Calculated properties

When LiSc2NbC2 (P6_3/mmc, No. 194) is calculated with r2SCAN, the magnetic moment is 0.1 Bohr magnetons per atom.
When Ti3AuN (Pm-3m, No. 221) is calculated with r2SCAN, the magnetic moment is 0.2 Bohr magnetons per atom.